r2SCAN+rVV10 run on W(110) surface carrying 1.2 adsorbed bromine atoms per nm², with no termination before adsorption, 0.85 nm^2 surface supercell (remark: from a provisional projection) finished: average Br–W ICOHP of added Br bonded to 3 W = -2.07 eV, mean BO(Br–W) by ICOBI, added Br bonded to 3 W = 0.32